DFT results

Q: What does PET-OMat-S (machine-learned potential) give for Zr3FeSe6 (R-3)?
A: The shear modulus (Hill average) is 36.69 GPa, the Young's modulus (Hill average) is 89.87 GPa, the elastic constant C11 is 112.7 GPa, the elastic constant C12 is 25.79 GPa, the elastic constant C13 is 30.75 GPa and the elastic constant C33 is 91.04 GPa.